First-principles data

Q: What does DD-PBE0 + transition-state theory with r2SCAN prefactors give for interstitial H in amorphous Ga-Zn oxide (Ga:Zn = 1:5) (mean over samples) (remark: a learned potential made the glass; the activation energy is too high, to judge by measurements)?
A: The log10 of the defect diffusion coefficient in cm²/s for charge state +1 at 100 °C is -18.8 and the log10 of the defect diffusion coefficient in cm²/s for charge state +1 at 200 °C is -15.0.

Task: estimate the HISS + transition-state theory with r2SCAN prefactors result for hydrogen interstitial (H_i) in amorphous In-Ge oxide with In:Ge = 5:1 (155-atom supercell, sample 3) (remark: a learned potential made the glass; the activation energy is too high, to judge by measurements on In-Ga-Zn oxides).
Answer: log10 of the defect diffusion coefficient in cm²/s for charge state +1 at 100 °C -18.3, log10 of the defect diffusion coefficient in cm²/s for charge state +1 at 200 °C -14.7, log10 of the defect diffusion coefficient in cm²/s for charge state +1 at 300 °C -12.4 and log10 of the defect diffusion coefficient in cm²/s for charge state +1 at 400 °C -10.7